crystal; system; theory; remark; E(+1/0) − EV, with EV of SnO [eV]; E(+1/-1) − EV, with EV of SnO [eV]; E(0/-1) − EV, with EV of SnO [eV]
interstitial H near the interface of amorphous Al2O3 on SnO(001); 0.2 Å into SnO from interface 1, charge +1 configuration bonded to 1 O, charge -1 configuration bonded to 1 Sn; r2SCAN+rVV10; "one site in one model; one charge is only metastable; the same calculation in HSE06 missed its lab check"; 1.39; 0.43; -0.54